Task: estimate the r²SCAN molecular dynamics result for a lattice Al atom given an initial recoil energy in AlSb [F4̄3m] (primary knock-on atom with 4 bonds to Sb, given 24.8 eV of kinetic energy roughly 3° from [110], 38° from head-on with a bonded neighbor, aimed 0.2 Å wide of the Al atom 4.4 Å ahead, one 144-atom simulation at 0 K).
Answer: number of vacant Al sites left 1, number of vacant Sb sites left 0.00, number of atoms left out of place (interstitial, shifted or on another element's site) 1, number of atoms that took a like atom's site 1 and final distance of the struck atom from its site 9.2 Å